{"compound": "monoclinic LaBiRuO5", "space_group": "C2/m, #12", "method": "r2SCAN+rVV10", "density [g/cc]": 7.90, "E_hull (compound itself excluded from the hull) [meV atom⁻¹]": 28, "E_coh per atom [eV atom⁻¹]": 5.53}
{"compound": "monoclinic Mg2SnPBr3", "space_group": "P21/m, #11", "method": "r2SCAN+rVV10", "density [g/cc]": 3.78, "E_hull (compound itself excluded from the hull) [meV atom⁻¹]": 95, "E_coh per atom [eV atom⁻¹]": 3.28}
{"compound": "monoclinic CaCSbF", "space_group": "Pm, #6", "method": "DFT-r2SCAN", "density [g/cc]": 4.26, "E_hull (compound itself excluded from the hull) [meV atom⁻¹]": 77, "E_coh per atom [eV atom⁻¹]": 5.07, "total DOS at the Fermi energy [per eV per atom]": 0.12}
{"compound": "MnFeHfN3", "space_group": "P63mc", "method": "DFT-r2SCAN", "density [g/cc]": 7.75, "E_hull (compound itself excluded from the hull) [meV atom⁻¹]": 33, "E_coh per atom [eV atom⁻¹]": 5.70}
{"compound": "tetragonal K5Ti3F14", "space_group": "P4/mnc, #128", "method": "r2SCAN+U", "density [g/cc]": 2.89, "E_hull (compound itself excluded from the hull) [meV atom⁻¹]": 0}
{"compound": "Ca2FeO4", "space_group": "Cmce", "method": "DFT-r2SCAN", "density [g/cc]": 4.04, "E_hull (compound itself excluded from the hull) [meV atom⁻¹]": -5, "E_coh per atom [eV atom⁻¹]": 5.44, "total DOS at the Fermi energy [per eV per atom]": 0.12}
{"compound": "trigonal cobalt pyroarsenate", "space_group": "P3, #143", "method": "r2SCAN+U", "density [g/cc]": 4.09, "E_hull (compound itself excluded from the hull) [meV atom⁻¹]": 127}
{"compound": "monoclinic Gd2IrO5", "space_group": "P21/c, #14", "method": "r2SCAN+rVV10", "density [g/cc]": 10.19, "E_hull (compound itself excluded from the hull) [meV atom⁻¹]": 65, "E_coh per atom [eV atom⁻¹]": 6.49, "total DOS at the Fermi energy [per eV per atom]": 0.32}
{"compound": "monoclinic Rh2PdSi3", "space_group": "P21/c, #14", "method": "DFT-r2SCAN", "density [g/cc]": 7.78, "E_hull (compound itself excluded from the hull) [meV atom⁻¹]": -10, "E_coh per atom [eV atom⁻¹]": 5.60, "total DOS at the Fermi energy [per eV per atom]": 0.12}
{"compound": "hexagonal MoMnIr6", "space_group": "P-6m2, #187", "method": "DFT-r2SCAN", "density [g/cc]": 19.08, "E_hull (compound itself excluded from the hull) [meV atom⁻¹]": 10, "E_coh per atom [eV atom⁻¹]": 6.75, "total DOS at the Fermi energy [per eV per atom]": 0.61}
{"compound": "La2FeSn4", "space_group": "Amm2", "method": "DFT-r2SCAN", "density [g/cc]": 7.08, "E_hull (compound itself excluded from the hull) [meV atom⁻¹]": 47, "E_coh per atom [eV atom⁻¹]": 4.23, "total DOS at the Fermi energy [per eV per atom]": 0.44}
{"compound": "cubic Sr2AlAsO6", "space_group": "Fm-3m, #225", "method": "DFT-r2SCAN", "density [g/cc]": 5.77, "E_hull (compound itself excluded from the hull) [meV atom⁻¹]": 115, "E_coh per atom [eV atom⁻¹]": 5.37}
{"compound": "trigonal Mo3N4", "space_group": "P-3m1, #164", "method": "DFT-r2SCAN", "density [g/cc]": 7.67, "E_coh per atom [eV atom⁻¹]": 5.40, "total DOS at the Fermi energy [per eV per atom]": 0.43}
{"compound": "orthorhombic MgMnFeS3", "space_group": "Pnma, #62", "method": "r2SCAN+rVV10", "density [g/cc]": 3.67, "E_hull (compound itself excluded from the hull) [meV atom⁻¹]": 114, "E_coh per atom [eV atom⁻¹]": 4.24}
{"compound": "rhombohedral ordered GaSe0.5S0.5", "space_group": "R3m, #160", "method": "r2SCAN+rVV10", "density [g/cc]": 4.51, "E_hull (compound itself excluded from the hull) [meV atom⁻¹]": 12, "E_coh per atom [eV atom⁻¹]": 3.67}
{"compound": "cubic Fe6GaGe", "space_group": "Fm-3m, #225", "method": "DFT-r2SCAN", "density [g/cc]": 8.16, "E_hull (compound itself excluded from the hull) [meV atom⁻¹]": -2, "E_coh per atom [eV atom⁻¹]": 4.44, "total DOS at the Fermi energy [per eV per atom]": 0.43}